Computed values

| compound | method | Pt-C bond length in the transition state (breaking bond) [Å] | C···H distance in the TS geometry (bond making) [Å] | TS imaginary mode frequency with a frozen slab (absolute value) [cm⁻¹] | net charge on the adsorbate at the saddle point (Bader partitioning) [e] | zero-point energy contribution to the forward activation barrier [eV] |
|---|---|---|---|---|---|---|
| reaction Pt(CH3)3(Cp)* + H* → Pt(CH3)2(Cp)* + CH4* on Pt(111) | rev-vdW-DF2 | 2.24 | 1.65 | 679 | 0.38 | 0.04 |